compound & space group & functional & result \\
\hline
EuLi$_4$N$_4$Nb & P2/m, monoclinic & r2SCAN & volume 11 Å³/atom \\
BrLuO$_4$Y$_2$ & P4/mmm, tetragonal & HSE06 & computed band gap 2.8 eV \\